Relaxed structures from a DFT study of these cases:
- a Ga vacancy with added H near the interface of Si3N4 on the polar faces of Al0.25Ga0.75N
- a Ga vacancy near the interface of Si3N4 on the polar faces of Al0.25Ga0.75N

They can include metastable forms and reference structures, such as a clean host or a free molecule. Learned potentials proposed many of the starting structures, and made any amorphous part.

A periodic cell (Al20Ga54H22N146Si50, net moment 2 μB), relaxed in HSE06:
292
Lattice="11.4786 0 0 -0.4415 11.4701 0 -0.3003 -0.2072 23.7841" pbc="T T T"
H 7.281 10.322 0.013
N 10.199 1.202 0.468
N 0.04 6.63 0.528
N 9.174 4.409 0.673
N 6.991 1.981 0.792
N 3.833 2.714 0.831
N 0.752 3.522 0.832
N 6.09 5.025 0.763
N 2.124 8.898 0.837
N 10.563 9.681 0.818
N 4.305 11.076 0.767
N 1.637 0.414 0.949
N 8.304 7.369 0.909
N 5.24 8.038 0.904
N 3.101 5.803 0.952
N 7.468 10.421 0.998
Ga 8.741 2.5 1.24
Al 0.407 1.678 1.349
Ga 10.139 7.856 1.325
Al 9.25 10.968 1.309
Ga 6.537 0.276 1.419
Ga 3.363 0.892 1.432
Ga 5.688 3.19 1.397
Ga 10.952 4.87 1.391
Ga 7.834 5.571 1.44
Ga 1.79 7.048 1.367
Al 0.839 10.188 1.415
Ga 2.579 4.094 1.456
Al 4.762 6.266 1.451
Ga 6.984 8.628 1.53
Ga 3.901 9.328 1.489
N 8.789 2.515 3.246
N 9.225 10.934 3.226
N 0.359 1.755 3.263
N 10.963 4.841 3.301
N 10.101 7.834 3.28
N 0.862 10.072 3.322
N 6.522 0.205 3.365
N 3.493 0.952 3.378
N 5.661 3.317 3.355
N 2.575 4.051 3.402
N 7.824 5.541 3.359
N 4.825 6.324 3.37
N 1.735 7.107 3.359
N 6.943 8.608 3.435
N 3.899 9.318 3.413
Ga 1.686 0.445 3.906
Ga 10.098 1.243 3.925
Ga 6.998 2.01 3.928
Al 3.04 5.825 3.918
Ga 10.545 9.637 3.916
Ga 3.903 2.751 3.987
Ga 0.801 3.518 3.962
Ga 9.202 4.285 3.95
Al 6.088 5.052 3.973
Ga -0.033 6.603 3.986
Ga 8.327 7.338 3.968
Al 5.215 8.074 4.009
Al 2.141 8.846 3.985
Ga 7.445 10.427 3.95
Ga 4.343 11.139 4.032
N 2.999 5.835 5.845
N 1.694 0.457 5.881
N 10.099 1.227 5.875
N 6.99 1.95 5.903
N 3.895 2.742 5.93
N 0.775 3.534 5.918
N 9.252 4.295 5.9
N 6.105 5.034 5.857
N -0.023 6.547 5.922
N 8.322 7.354 5.891
N 5.189 8.122 5.889
N 2.168 8.843 5.885
N 10.536 9.639 5.867
N 7.412 10.444 5.898
N 4.367 11.122 5.985
Al 6.549 0.203 6.529
Ga 8.766 2.494 6.511
Ga 5.669 3.252 6.532
Ga 2.568 4.045 6.518
Al 10.986 4.801 6.524
Ga 7.873 5.558 6.499
Ga 4.773 6.311 6.511
Al 1.718 7.085 6.485
Ga 6.977 8.634 6.498
Al 3.894 9.355 6.52
Ga 0.832 10.134 6.503
Ga 9.212 10.9 6.474
Ga 3.451 0.957 6.56
Ga 0.384 1.729 6.551
Ga 10.105 7.855 6.557
N 6.526 0.208 8.44
N 11.002 4.766 8.42
N 7.808 5.533 8.431
N 1.727 7.088 8.378
N 10.077 7.827 8.428
N 6.936 8.614 8.446
N 3.921 9.319 8.416
N 9.035 11.068 8.393
N 3.413 0.988 8.529
N 0.42 1.687 8.532
N 8.759 2.497 8.459
N 5.627 3.27 8.492
N 2.612 3.997 8.481
N 4.82 6.304 8.474
N 0.908 10.193 8.478
H -0.01 9.831 8.756
Ga 9.201 4.322 9.018
Al 6.102 5.023 9.047
Ga -0.07 6.629 8.999
Ga 8.347 7.362 8.99
Al 5.223 8.074 9.024
Ga 10.107 1.259 9.136
Ga 6.982 1.992 9.089
Al 3.895 2.748 9.099
Ga 0.845 3.513 9.127
Ga 3.014 5.807 9.086
Ga 2.164 8.83 9.117
Ga 7.39 10.373 9.109
Ga 4.303 11.124 9.065
Al 1.712 0.453 9.18
N 9.2 4.317 10.95
N 6.127 4.999 10.946
N -0.01 6.649 10.939
N 8.339 7.386 10.912
N 5.213 8.082 10.915
N 3.901 2.763 11.002
N 2.963 5.844 11.039
N 4.267 11.045 11.01
N 1.681 0.439 11.101
N 10.069 1.288 11.072
N 7.04 1.981 11.064
N 0.821 3.492 11.131
N 2.173 8.82 11.091
N 7.439 10.414 11.069
Ga 10.974 4.872 11.514
Ga 10.095 7.885 11.544
Ga 6.461 0.172 11.599
Al 8.785 2.59 11.578
Ga 5.669 3.231 11.625
Ga 7.864 5.625 11.571
Ga 4.783 6.269 11.557
Ga 6.986 8.591 11.563
Al 3.933 9.26 11.602
Ga 3.479 0.97 11.703
Al 0.356 1.707 11.661
Al 1.669 7.079 11.675
N 10.556 9.784 11.719
Ga 2.603 4.06 11.782
Ga 9.086 11.075 11.869
Ga 1.006 10.139 11.976
H 0.243 1.508 13.239
H 3.693 1.121 13.289
N 6.098 0.049 13.436
N 8.941 2.954 13.387
N 10.805 5.208 13.448
N 8.086 5.779 13.491
N 5.014 6.106 13.457
N 9.99 7.808 13.467
N 6.978 8.282 13.451
N 1.395 7.177 13.551
N 4.067 8.686 13.56
N 5.569 3.148 13.734
N 2.95 4.286 13.66
N 9.01 0.031 13.847
H 6.54 3.402 13.944
H -0.01 4.543 13.872
Si 9.161 4.577 13.925
H 4.272 9.619 13.949
N 1.632 9.852 13.865
Si 8.394 7.421 13.999
Si 5.493 7.614 14.044
Si -0.209 6.849 14.108
Si 4.55 4.659 14.218
H 0.454 2.656 14.308
Si 2.402 8.346 14.332
H 9.312 11.007 14.392
Si 5.603 1.374 14.466
Si 6.944 11.221 14.512
Si 8.832 1.756 14.591
N 0.559 3.397 15.01
Si 2.177 3.914 15.127
Si 0.915 10.615 15.14
N 7.253 1.415 15.173
N 1.53 0.818 15.394
N 10.685 10.659 15.539
N 9.21 4.325 15.591
N 3.374 2.754 15.709
N 8.468 7.873 15.706
N 4.659 0.485 15.779
N 10.103 1.851 15.777
N 5.692 7.663 15.756
N 6.582 10.192 15.795
N -0.388 6.802 15.861
Si 10.624 3.471 16.026
N 4.698 4.848 15.95
N 2.814 8.048 16.02
Si -0.094 0.819 16.144
Si 3.029 1.196 16.153
H 9.04 5.111 16.203
N 1.944 5.264 16.253
Si 7.036 8.602 16.29
Si 9.805 7.594 16.746
Si 4.533 3.359 16.848
Si 4.38 7.938 16.756
N 1.288 10.031 16.771
Si 5.265 10.878 16.787
H 6.412 2.071 16.932
Si 0.489 5.763 17.005
Si 3.436 5.408 17.058
Si -0.365 10.209 17.162
N 4.244 9.584 17.385
N 11.068 4.228 17.468
Si 2.513 9.165 17.459
N 5.686 2.374 17.586
H 6.812 6.06 17.693
N 2.592 1.371 17.795
N 10.296 8.924 17.791
N -0.145 0.325 17.866
N 9.402 6.441 17.938
N 6.842 0.134 18.037
N 4.056 6.712 17.957
N 7.082 8.779 18.005
N 3.492 4.02 18.063
H 2.033 0.635 18.197
N 0.604 6.759 18.438
H 8.741 2.156 18.539
Si 7.932 6.003 18.648
Si 7.366 10.372 18.733
Si 2.674 2.745 18.801
Si 10.063 3.902 18.907
Si 5.902 1.293 19.014
N 9.652 2.221 18.98
N 8.356 4.44 19.198
Si 10.569 6.524 19.225
N 2.113 8.849 19.192
Si 10.363 0.695 19.281
N 8.975 10.683 19.355
Si 10.105 9.306 19.491
Si 6.501 8.134 19.569
Si 4.273 6.287 19.676
N 4.979 -0.055 19.811
N 1.3 3.039 19.827
Si 1.602 7.271 19.791
N 10.934 4.99 19.93
N 3.817 2.305 19.981
N 5.423 4.915 20.03
N 2.562 5.868 20.127
N 7.498 6.869 20.098
N 4.895 7.934 20.122
N 6.399 2.495 20.227
N 9.896 7.782 20.169
N 6.638 9.762 20.169
Si 7.105 4.067 20.295
N 2.139 0.326 20.359
N -0.026 9.897 20.438
Si 1.72 10.07 20.427
Si 1.126 4.666 20.469
Si 4.896 3.376 20.616
Si 3.771 0.742 20.654
Si 4.784 9.749 20.652
Si 1.129 1.606 20.906
N 10.99 0.941 20.999
H -0.382 10.711 20.952
Si 8.691 7.379 21.318
H 0.148 8.226 21.349
N 0.694 7.367 21.399
N 3.141 9.894 21.519
Si 7.263 10.098 21.767
N 8.374 0.282 22.016
N 7.347 4.331 22.032
N 0.772 4.832 22.18
N 9.543 6.033 22.209
N 8.2 8.748 22.171
H 7.569 0.83 22.336
N 4.068 0.946 22.331
N 4.507 3.648 22.269
N 5.532 10.156 22.252
Si 9.811 1.258 22.378
N 1.668 2.302 22.393
N 10.108 3.038 22.379
H 5.464 6.142 22.395
Si -0.17 6.241 22.492
Si 8.957 4.408 22.686
Si 5.762 4.752 22.795
Si 4.052 10.833 22.804
Si 3.421 2.416 22.895
Si 0.368 3.352 22.894
H 1.893 8.68 23.602
H 10.215 9.456 23.58
H 7.95 7.319 23.684
H 4.964 7.877 23.669

A periodic cell (Al20Ga54H22N146Si50, charge -1, net moment 1 μB), relaxed in HSE06:
292
Lattice="11.4786 0 0 -0.4415 11.4701 0 -0.3003 -0.2072 23.7841" pbc="T T T"
H 7.288 10.325 0.013
N 10.198 1.202 0.468
N 0.04 6.631 0.526
N 9.173 4.409 0.672
N 6.991 1.979 0.789
N 3.832 2.714 0.829
N 0.752 3.522 0.83
N 6.09 5.024 0.762
N 2.124 8.9 0.834
N 10.562 9.682 0.817
N 4.305 11.076 0.766
N 1.637 0.416 0.934
N 3.101 5.804 0.939
N 8.304 7.371 0.91
N 5.24 8.04 0.905
N 7.47 10.422 0.999
Ga 8.74 2.499 1.249
Ga 10.14 7.859 1.333
Al 9.252 10.967 1.321
Ga 6.537 0.276 1.428
Ga 3.359 0.892 1.438
Al 0.409 1.676 1.354
Ga 5.688 3.188 1.402
Ga 10.952 4.87 1.394
Ga 7.834 5.573 1.443
Ga 1.792 7.05 1.372
Al 0.839 10.19 1.418
Ga 2.581 4.098 1.46
Al 4.76 6.267 1.454
Ga 6.984 8.63 1.537
Ga 3.899 9.329 1.495
N 8.79 2.514 3.249
N 9.227 10.935 3.23
N 0.359 1.754 3.262
N 10.963 4.841 3.3
N 10.102 7.836 3.281
N 0.863 10.075 3.315
N 6.523 0.205 3.369
N 3.492 0.952 3.377
N 5.661 3.317 3.355
N 2.576 4.054 3.401
N 7.824 5.541 3.358
N 4.824 6.326 3.368
N 1.736 7.109 3.355
N 6.943 8.612 3.437
N 3.897 9.321 3.413
Ga 1.685 0.44 3.929
Ga 10.101 1.241 3.939
Ga 6.998 2.01 3.938
Al 3.039 5.829 3.929
Ga 10.554 9.64 3.938
Ga 3.901 2.75 3.995
Ga 0.803 3.517 3.97
Ga 9.204 4.286 3.957
Al 6.087 5.053 3.977
Ga -0.031 6.605 3.992
Ga 8.328 7.34 3.974
Al 5.212 8.078 4.016
Al 2.136 8.852 4.002
Ga 7.45 10.429 3.966
Ga 4.34 11.14 4.044
N 3.001 5.837 5.848
N 1.691 0.462 5.879
N 10.098 1.226 5.886
N 6.99 1.952 5.906
N 3.895 2.744 5.931
N 0.776 3.537 5.919
N 9.254 4.295 5.902
N 6.105 5.035 5.856
N -0.02 6.546 5.92
N 8.318 7.353 5.888
N 5.188 8.125 5.891
N 2.166 8.841 5.885
N 10.537 9.641 5.87
N 7.416 10.45 5.911
N 4.364 11.125 5.991
Al 6.546 0.203 6.537
Ga 8.769 2.493 6.519
Ga 5.667 3.254 6.537
Ga 2.57 4.048 6.526
Al 10.989 4.805 6.532
Ga 7.874 5.56 6.503
Ga 4.773 6.317 6.517
Al 1.719 7.096 6.493
Ga 6.976 8.634 6.505
Al 3.881 9.355 6.539
Ga 9.218 10.9 6.504
Ga 3.439 0.955 6.581
Ga 0.392 1.727 6.563
Ga 10.108 7.861 6.564
Ga 0.827 10.139 6.614
N 6.545 0.204 8.443
N 11.009 4.761 8.424
N 7.805 5.515 8.432
N 1.729 7.094 8.381
N 10.053 7.78 8.421
N 6.945 8.611 8.449
N 3.942 9.312 8.425
N 3.445 1.025 8.54
N 0.43 1.693 8.537
N 8.771 2.482 8.463
N 5.637 3.274 8.495
N 2.62 4.01 8.486
N 4.826 6.305 8.477
N 0.961 10.236 8.486
N 9.167 10.942 8.452
H 9.872 10.249 8.731
Ga 9.209 4.31 9.013
Al 6.104 5.023 9.048
Ga -0.067 6.639 8.994
Ga 8.34 7.342 8.988
Al 5.226 8.081 9.024
Ga 10.116 1.222 9.115
Ga 6.989 1.989 9.087
Al 3.905 2.763 9.103
Ga 0.85 3.508 9.123
Ga 3.01 5.827 9.084
Ga 2.099 8.892 9.096
Ga 7.423 10.381 9.089
Ga 4.3 11.121 9.05
Al 1.724 0.412 9.161
N 9.203 4.317 10.949
N 6.133 5.004 10.947
N -0.007 6.652 10.94
N 8.342 7.386 10.916
N 5.222 8.083 10.919
N 3.911 2.778 11.011
N 2.967 5.85 11.041
N 4.273 11.049 11.007
N 1.707 0.46 11.125
N 10.076 1.288 11.063
N 7.045 1.981 11.066
N 0.826 3.499 11.132
N 2.178 8.821 11.097
N 7.45 10.414 11.06
Ga 10.979 4.877 11.504
Ga 10.102 7.892 11.534
Ga 6.47 0.165 11.584
Al 8.794 2.587 11.569
Ga 5.681 3.238 11.625
Ga 7.87 5.626 11.566
Ga 4.786 6.274 11.553
Ga 6.991 8.595 11.557
Al 3.932 9.26 11.583
Ga 3.502 0.981 11.687
Al 0.364 1.711 11.652
Al 1.672 7.09 11.666
N 10.56 9.79 11.719
Ga 2.604 4.069 11.775
Ga 1.014 10.146 11.943
Ga 9.091 11.08 11.859
H 0.227 1.53 13.235
H 3.839 1.168 13.3
N 6.098 0.015 13.421
N 8.939 2.953 13.383
N 10.804 5.207 13.446
N 8.085 5.777 13.49
N 5.013 6.106 13.457
N 9.991 7.809 13.466
N 6.979 8.282 13.452
N 1.396 7.175 13.552
N 4.068 8.683 13.559
N 5.568 3.153 13.727
N 2.947 4.284 13.661
N 9.004 0.032 13.845
H -0.01 4.543 13.864
Si 9.16 4.575 13.917
H 4.275 9.62 13.937
N 1.633 9.854 13.863
H 6.536 3.396 13.956
Si 8.396 7.42 13.992
Si 5.492 7.615 14.038
Si -0.21 6.849 14.1
Si 4.549 4.657 14.21
H 0.446 2.658 14.3
Si 2.402 8.349 14.323
Si 5.553 1.351 14.415
H 9.305 11.008 14.387
Si 6.936 11.221 14.505
Si 8.813 1.754 14.584
N 0.554 3.391 15.011
N 7.225 1.413 15.148
Si 2.173 3.91 15.123
Si 0.911 10.612 15.134
N 1.521 0.816 15.39
N 10.681 10.655 15.539
N 9.206 4.325 15.587
N 3.367 2.747 15.708
N 8.467 7.872 15.704
N 4.644 0.47 15.771
N 10.088 1.848 15.776
N 5.691 7.66 15.755
N 6.581 10.192 15.794
N 4.696 4.841 15.946
N -0.389 6.799 15.859
Si 10.616 3.467 16.021
N 2.811 8.047 16.019
Si -0.105 0.817 16.135
Si 3.02 1.188 16.15
H 9.042 5.116 16.193
N 1.942 5.258 16.255
Si 7.034 8.601 16.283
Si 9.804 7.593 16.741
Si 4.529 3.351 16.839
Si 4.378 7.935 16.751
N 1.287 10.034 16.772
Si 5.259 10.875 16.777
H 6.393 2.049 16.908
Si 0.486 5.76 17
Si 3.436 5.402 17.054
Si -0.366 10.21 17.16
N 4.244 9.58 17.386
N 11.062 4.224 17.464
Si 2.512 9.163 17.453
N 5.681 2.362 17.575
H 6.81 6.059 17.69
N 2.585 1.368 17.793
N 10.297 8.922 17.79
N -0.151 0.326 17.863
N 9.4 6.442 17.937
N 6.841 0.131 18.032
N 4.056 6.707 17.954
N 7.082 8.777 18.002
N 3.494 4.015 18.06
H 2.017 0.637 18.192
N 0.601 6.755 18.436
H 8.742 2.152 18.526
Si 7.93 6.003 18.644
Si 7.364 10.369 18.727
Si 2.672 2.742 18.798
Si 10.059 3.9 18.902
Si 5.901 1.291 19.006
N 9.647 2.219 18.981
N 8.353 4.44 19.194
Si 10.566 6.522 19.222
N 2.111 8.847 19.189
Si 10.361 0.694 19.279
N 8.972 10.681 19.353
Si 10.104 9.304 19.488
Si 6.499 8.133 19.564
Si 4.271 6.285 19.671
N 4.977 -0.054 19.807
N 1.297 3.038 19.823
Si 1.599 7.269 19.787
N 10.93 4.988 19.927
N 3.811 2.304 19.981
N 5.421 4.913 20.026
N 2.56 5.866 20.124
N 7.495 6.868 20.094
N 4.894 7.933 20.119
N 6.395 2.495 20.218
N 9.894 7.78 20.167
N 6.636 9.761 20.165
Si 7.102 4.066 20.292
N 2.137 0.325 20.358
N -0.028 9.896 20.435
Si 1.718 10.068 20.423
Si 1.121 4.664 20.467
Si 4.893 3.375 20.612
Si 4.782 9.75 20.649
Si 3.77 0.74 20.653
Si 1.127 1.606 20.905
H -0.384 10.71 20.949
N 10.988 0.94 20.997
Si 8.689 7.377 21.316
H 0.147 8.224 21.347
N 0.692 7.365 21.396
N 3.14 9.896 21.514
Si 7.26 10.097 21.764
N 8.373 0.28 22.017
N 7.346 4.327 22.029
N 0.768 4.831 22.177
N 9.541 6.031 22.206
N 8.196 8.746 22.165
N 5.53 10.156 22.248
N 4.067 0.945 22.328
N 4.508 3.646 22.266
H 7.572 0.822 22.357
Si 9.81 1.257 22.383
N 1.669 2.304 22.389
N 10.108 3.036 22.377
H 5.465 6.138 22.391
Si -0.171 6.241 22.495
Si 8.956 4.406 22.687
Si 5.762 4.749 22.796
Si 4.051 10.833 22.805
Si 3.421 2.415 22.896
Si 0.368 3.352 22.895
H 1.895 8.68 23.599
H 10.212 9.458 23.58
H 7.95 7.321 23.685
H 4.965 7.88 23.67

A periodic cell (Al20Ga54H22N146Si50, charge -2), relaxed in HSE06:
292
Lattice="11.4786 0 0 -0.4415 11.4701 0 -0.3003 -0.2072 23.7841" pbc="T T T"
H 7.287 10.333 0.009
N 10.199 1.202 0.466
N 0.041 6.631 0.524
N 9.174 4.408 0.67
N 6.992 1.98 0.786
N 3.833 2.715 0.826
N 0.753 3.523 0.828
N 6.091 5.025 0.759
N 2.126 8.901 0.828
N 10.564 9.683 0.812
N 4.307 11.077 0.765
N 1.638 0.417 0.929
N 3.105 5.805 0.93
N 8.305 7.373 0.906
N 5.242 8.041 0.9
N 7.471 10.425 0.995
Ga 8.741 2.5 1.251
Ga 10.142 7.861 1.331
Al 9.253 10.969 1.319
Ga 6.539 0.278 1.43
Ga 3.36 0.893 1.437
Al 0.41 1.677 1.353
Ga 5.689 3.189 1.402
Ga 10.953 4.87 1.393
Ga 7.835 5.574 1.44
Ga 1.795 7.05 1.368
Al 0.841 10.192 1.415
Ga 2.583 4.1 1.458
Al 4.762 6.268 1.451
Ga 6.986 8.633 1.533
Ga 3.901 9.329 1.493
N 8.792 2.518 3.247
N 9.229 10.938 3.225
N 0.361 1.758 3.257
N 10.964 4.844 3.296
N 1.74 7.112 3.347
N 10.105 7.839 3.275
N 0.867 10.078 3.309
N 6.526 0.209 3.367
N 3.496 0.957 3.372
N 5.663 3.321 3.352
N 2.578 4.059 3.397
N 7.825 5.544 3.353
N 4.826 6.329 3.364
N 6.944 8.616 3.431
N 3.901 9.324 3.408
Ga 1.688 0.446 3.928
Ga 10.103 1.243 3.941
Ga 7 2.014 3.942
Al 3.042 5.833 3.933
Ga 10.557 9.644 3.938
Ga 3.903 2.755 3.997
Ga 0.805 3.521 3.972
Ga 9.206 4.291 3.959
Al 6.09 5.058 3.979
Ga -0.027 6.607 3.989
Ga 8.329 7.344 3.971
Al 5.216 8.082 4.018
Al 2.14 8.854 3.999
Ga 7.453 10.433 3.971
Ga 4.342 11.143 4.046
N 3.005 5.843 5.847
N 1.696 0.473 5.868
N 10.101 1.23 5.882
N 6.992 1.959 5.903
N 3.899 2.752 5.929
N 0.778 3.546 5.916
N 9.257 4.303 5.899
N 6.108 5.043 5.856
N -0.013 6.55 5.909
N 8.318 7.358 5.879
N 5.193 8.131 5.888
N 2.174 8.842 5.875
N 10.543 9.646 5.864
N 7.422 10.455 5.91
N 4.367 11.13 5.987
Al 6.549 0.209 6.542
Ga 8.772 2.5 6.524
Ga 5.67 3.262 6.544
Ga 2.572 4.055 6.532
Al 10.992 4.815 6.539
Ga 7.878 5.57 6.514
Ga 4.776 6.325 6.525
Al 1.72 7.102 6.498
Ga 6.981 8.638 6.513
Al 3.885 9.36 6.544
Ga 9.227 10.903 6.515
Ga 3.442 0.962 6.587
Ga 0.395 1.734 6.564
Ga 10.111 7.862 6.557
Ga 0.839 10.146 6.607
N 6.547 0.214 8.44
N 11.01 4.772 8.426
N 7.807 5.527 8.437
N 1.727 7.102 8.38
N 10.051 7.77 8.398
N 6.951 8.616 8.449
N 3.953 9.319 8.423
N 3.455 1.041 8.537
N 0.434 1.705 8.527
N 8.771 2.494 8.459
N 5.641 3.286 8.496
N 2.623 4.02 8.487
N 4.828 6.315 8.479
N 1.003 10.258 8.459
N 9.169 10.955 8.452
H 9.869 10.276 8.775
Ga 9.21 4.319 9.024
Ga -0.071 6.66 9.018
Ga 8.354 7.358 9.015
Al 5.233 8.091 9.037
Ga 10.12 1.236 9.121
Ga 6.993 1.997 9.094
Al 3.909 2.776 9.11
Ga 0.849 3.52 9.129
Al 6.108 5.035 9.056
Ga 3.008 5.84 9.092
Ga 2.103 8.901 9.103
Ga 7.425 10.388 9.095
Ga 4.302 11.13 9.056
Al 1.729 0.427 9.162
N 6.134 5.017 10.949
N 8.354 7.399 10.936
N 5.22 8.096 10.929
N 3.916 2.792 11.016
N 9.198 4.322 10.955
N 2.965 5.862 11.045
N -0.02 6.673 10.955
N 4.278 11.06 11.009
N 1.723 0.496 11.113
N 10.08 1.319 11.055
N 7.044 1.988 11.068
N 0.824 3.519 11.127
N 2.176 8.831 11.091
N 7.45 10.422 11.052
Ga 10.971 4.901 11.507
N 10.57 9.826 11.528
Ga 6.486 0.165 11.59
Al 0.366 1.726 11.645
Al 8.797 2.586 11.579
Ga 5.687 3.25 11.63
Ga 7.877 5.642 11.574
Ga 4.785 6.285 11.556
Ga 10.121 8.002 11.584
Ga 7.001 8.605 11.569
Al 3.919 9.273 11.594
Ga 3.503 0.986 11.681
Al 1.66 7.105 11.671
Ga 2.599 4.08 11.775
Ga 9.183 11.024 11.757
Ga 0.906 10.146 11.853
H 0.242 1.568 13.23
H 3.892 1.19 13.31
N 6.089 -0.008 13.421
N 8.929 2.942 13.394
N 10.799 5.182 13.452
N 8.056 5.749 13.503
N 4.999 6.104 13.461
N 9.977 7.759 13.508
N 6.978 8.267 13.464
N 1.39 7.161 13.561
N 4.062 8.678 13.566
N 5.566 3.156 13.724
N 2.942 4.273 13.666
N 8.985 0.04 13.852
H -0.019 4.509 13.855
Si 9.149 4.561 13.922
H 4.267 9.616 13.943
N 1.635 9.849 13.861
H 6.532 3.395 13.963
Si 8.393 7.39 14.003
Si 5.486 7.611 14.04
Si -0.221 6.828 14.107
Si 4.546 4.65 14.207
H 0.442 2.651 14.306
Si 2.386 8.351 14.321
Si 5.529 1.334 14.394
H 9.294 10.995 14.35
Si 6.933 11.214 14.504
Si 8.8 1.73 14.582
N 0.553 3.376 15.028
N 7.2 1.407 15.146
Si 2.17 3.899 15.127
Si 0.907 10.599 15.124
N 1.512 0.806 15.392
N 10.677 10.643 15.545
N 9.205 4.323 15.597
N 3.363 2.734 15.713
N 8.455 7.845 15.722
N 4.631 0.453 15.773
N 10.075 1.84 15.786
N 5.682 7.649 15.76
N 6.573 10.182 15.797
N 4.695 4.829 15.948
N -0.386 6.781 15.875
Si 10.608 3.457 16.025
N 2.804 8.037 16.027
Si -0.115 0.806 16.128
Si 3.011 1.173 16.15
H 9.054 5.125 16.192
N 1.942 5.243 16.266
Si 7.028 8.589 16.282
Si 9.804 7.58 16.741
Si 4.528 3.338 16.836
Si 4.37 7.928 16.752
N 1.287 10.037 16.78
Si 5.252 10.865 16.77
H 6.379 2.026 16.894
Si 0.486 5.748 17.006
Si 3.44 5.391 17.055
Si -0.365 10.203 17.159
Si 2.509 9.157 17.449
N 4.242 9.571 17.396
N 11.058 4.212 17.473
N 5.681 2.349 17.573
H 6.807 6.053 17.697
N 2.582 1.357 17.798
N 10.3 8.913 17.793
N -0.157 0.318 17.866
N 9.4 6.436 17.948
N 6.842 0.12 18.033
N 4.057 6.696 17.958
N 7.078 8.768 18.006
N 3.499 4.004 18.065
H 2.003 0.63 18.188
N 0.603 6.741 18.448
H 8.76 2.14 18.484
Si 7.929 5.997 18.647
Si 7.362 10.359 18.726
Si 2.668 2.734 18.796
Si 10.057 3.892 18.904
Si 5.908 1.281 19
N 9.639 2.21 18.989
N 8.35 4.433 19.198
Si 10.566 6.514 19.227
N 2.111 8.839 19.194
Si 10.357 0.685 19.277
N 8.97 10.671 19.36
Si 10.105 9.297 19.486
Si 6.497 8.127 19.564
Si 4.27 6.279 19.671
N 4.977 -0.057 19.81
N 1.291 3.032 19.822
Si 1.601 7.262 19.79
N 10.924 4.979 19.935
N 3.797 2.303 19.993
N 5.421 4.908 20.03
N 2.561 5.859 20.131
N 7.494 6.863 20.099
N 4.893 7.926 20.125
N 6.388 2.488 20.217
N 9.897 7.775 20.173
N 6.634 9.755 20.167
Si 7.1 4.057 20.291
N 2.135 0.317 20.364
N -0.028 9.889 20.439
Si 1.717 10.061 20.424
Si 1.118 4.658 20.466
Si 4.889 3.37 20.61
Si 4.782 9.746 20.648
Si 3.768 0.737 20.653
Si 1.126 1.601 20.904
N 10.986 0.935 20.999
H -0.385 10.705 20.951
Si 8.689 7.374 21.316
N 0.694 7.361 21.403
H 0.149 8.22 21.351
N 3.141 9.891 21.518
Si 7.26 10.093 21.763
N 8.372 0.276 22.019
N 7.346 4.32 22.029
N 0.768 4.827 22.178
N 9.54 6.028 22.208
N 8.196 8.743 22.168
N 5.531 10.153 22.249
N 4.067 0.941 22.329
N 4.509 3.643 22.266
H 7.572 0.817 22.363
Si 9.811 1.254 22.381
N 1.668 2.3 22.388
N 10.108 3.034 22.377
H 5.465 6.134 22.387
Si -0.171 6.237 22.495
Si 8.956 4.403 22.686
Si 5.763 4.745 22.793
Si 4.053 10.831 22.805
Si 3.421 2.413 22.893
Si 0.368 3.349 22.894
H 1.898 8.682 23.594
H 10.213 9.46 23.575
H 7.952 7.325 23.682
H 4.967 7.881 23.665
